DFT results

Crystal; System; Theory; Remark; Energy to split into adsorbed clusters of 3 and 3 atoms [eV]
Ta_6 on bare CoSi2(111) terminated by a Si-Co-Si trilayer; most favorable adsorption geometry found, cluster unreacted with the surface; r2SCAN+rVV10; "this method missed its lab check; a much lower form may have been missed; a larger cell may hold a lower, longer shape; rests on an intact structure that is metastable against reacting with the surface; the program warned about an electronic state; the heaped form may be barely stable, or a saddle"; -0.60